Simulation summary

According to r2SCAN+U, with Eu²⁺ and U = 5 eV, tetragonal Eu2Pd4CuAu (space group P4/mmm) has a lowest empty 4f level in r2SCAN+U of 9.3 eV and a r2SCAN+U energy of the highest occupied 4f state of -0.5 eV.